crystal & system & method & remark & C_Q (e²qQ/h) of ⁶⁷Zn [MHz] & asymmetry ηQ of the quadrupole coupling tensor \\
\hline
amorphous mixed oxide of indium, gallium and zinc in the atomic proportions 1:3:6 & Zn atom (bonded to 4 O at 1.84 to 2.24 Å), quenched structure 8, no defects & r2SCAN meta-GGA & such values missed their lab check; a learned potential made the glass & -37.2 & 0.78 \\
amorphous mixed oxide of indium, gallium and zinc in the atomic proportions 5:1:3 & Zn atom (bonded to 5 O; to 4 O without the defect; 2.98 Å from the defect) at an O vacancy with one H 3.7 Å away (charge +1; as H on metal; the missing O was bonded to 3 In and 1 Zn; the metals nearest to the vacant site are Zn at 1.6 Å, In at 2.1 Å, In at 2.6 Å, Zn at 3.0 Å and In at 3.0 Å) & r2SCAN meta-GGA & such values missed their lab check; a learned potential made the glass & 16.4 & 0.34 \\